First-principles data

| compound | space group | method | result |
|---|---|---|---|
| CdH2Se2O8 | P21/c | r2SCAN | electrons per atom (filled shells, O 2p) 4.9; band centre from the valence band top (filled shells, O 2p) -2.30 eV |
| AgSb2Te3 | Immm | r²SCAN+rVV10 | electrons per atom (filled shells, Te 5s) 1.9; band centre from the Fermi level (filled shells, Te 5s) -11.88 eV; electrons per atom (filled shells, Te 5p) 4.3; band centre from the Fermi level (filled shells, Te 5p) -3.53 eV |
| CsAl2P5O16 | Pc | r2SCAN | electrons per atom (filled shells, O 2p) 5.0; band centre from the valence band top (filled shells, O 2p) -3.22 eV |
| Sr6AuAs2N | P21/c | r²SCAN+rVV10 | electrons per atom (filled shells, Au 5d) 9.9; band centre from the Fermi level (filled shells, Au 5d) -4.84 eV; electrons per atom (filled shells, As 4s) 1.8; band centre from the Fermi level (filled shells, As 4s) -10.33 eV; electrons per atom (filled shells, As 4p) 4.9; band centre from the Fermi level (filled shells, As 4p) -2.24 eV |
| BaPd2GeSb | P4/nmm | r2SCAN | electrons per atom (filled shells, Ge 4p) 2.9; band centre from the Fermi level (filled shells, Ge 4p) -2.58 eV; electrons per atom (filled shells, Sb 5s) 1.7; band centre from the Fermi level (filled shells, Sb 5s) -9.58 eV; electrons per atom (filled shells, Sb 5p) 3.8; band centre from the Fermi level (filled shells, Sb 5p) -2.99 eV |
| Sr3Ir2Ga9 | Immm | r2SCAN | electrons per atom (filled shells, Ir 5d) 8.2; band centre from the Fermi level (filled shells, Ir 5d) -2.51 eV; electrons per atom (filled shells, Ga 4s) 1.2; band centre from the Fermi level (filled shells, Ga 4s) -6.37 eV; electrons per atom (filled shells, Ga 4p) 2.3; band centre from the Fermi level (filled shells, Ga 4p) -3.12 eV |
| Pt12Sn3Bi | P4/mmm | r2SCAN | electrons per atom (filled shells, Bi 6s) 1.8; band centre from the Fermi level (filled shells, Bi 6s) -11.72 eV; electrons per atom (filled shells, Bi 6p) 2.9; band centre from the Fermi level (filled shells, Bi 6p) -5.78 eV |
| NbMn4Pt15 | P4/mmm | r2SCAN | electrons per atom (filled shells, Nb 4d) 4.1; band centre from the Fermi level (filled shells, Nb 4d) -3.93 eV; electrons per atom (filled shells, Mn 3d) 5.5; band centre from the Fermi level (filled shells, Mn 3d) -2.88 eV; electrons per atom (filled shells, Pt 5d) 9.0; band centre from the Fermi level (filled shells, Pt 5d) -3.55 eV |
| EuMnO3 | Pnma | r²SCAN+U | electrons per atom (filled shells, O 2p) 4.9; band centre from the Fermi level (filled shells, O 2p) -3.91 eV |
| ZnMnTe2 | R3m | r²SCAN+rVV10 | electrons per atom (filled shells, Te 5p) 5.0; band centre from the valence band top (filled shells, Te 5p) -2.39 eV |
| Mg2AgGa9 | P4/mmm | r2SCAN | electrons per atom (filled shells, Ag 4d) 9.7; band centre from the Fermi level (filled shells, Ag 4d) -5.37 eV; electrons per atom (filled shells, Ga 4s) 1.3; band centre from the Fermi level (filled shells, Ga 4s) -5.62 eV; electrons per atom (filled shells, Ga 4p) 2.1; band centre from the Fermi level (filled shells, Ga 4p) -4.05 eV |
| Sr2LaTaN4 | Pmn21 | r2SCAN | electrons per atom (filled shells, N 2p) 4.3; band centre from the valence band top (filled shells, N 2p) -1.59 eV |
| Sr2LaSe3 | P-3m1 | r²SCAN+rVV10 | electrons per atom (filled shells, La 5d) 2.1; electrons per atom (filled shells, La 4f) 0.2; band centre from the Fermi level (filled shells, La 4f) -3.04 eV; electrons per atom (filled shells, Se 4p) 5.1; band centre from the Fermi level (filled shells, Se 4p) -4.04 eV |
| MgNiRhGa | F-43m | r2SCAN | electrons per atom (filled shells, Ni 3d) 9.0; band centre from the Fermi level (filled shells, Ni 3d) -2.04 eV; electrons per atom (filled shells, Rh 4d) 8.7; band centre from the Fermi level (filled shells, Rh 4d) -2.93 eV; electrons per atom (filled shells, Ga 4s) 1.3; band centre from the Fermi level (filled shells, Ga 4s) -7.68 eV |
| MgPtAuZn | I-4m2 | r2SCAN | electrons per atom (filled shells, Pt 5d) 9.4; band centre from the Fermi level (filled shells, Pt 5d) -3.50 eV; electrons per atom (filled shells, Au 5d) 9.7; band centre from the Fermi level (filled shells, Au 5d) -5.48 eV; electrons per atom (filled shells, Zn 3d) 10; band centre from the Fermi level (filled shells, Zn 3d) -7.83 eV |
| Ba4Rh2CuZn | P-6m2 | r²SCAN+rVV10 | electrons per atom (filled shells, Ba 5p) 6.0; band centre from the Fermi level (filled shells, Ba 5p) -14.10 eV; electrons per atom (filled shells, Rh 4d) 9.0; band centre from the Fermi level (filled shells, Rh 4d) -1.91 eV; electrons per atom (filled shells, Cu 3d) 9.8; band centre from the Fermi level (filled shells, Cu 3d) -2.89 eV |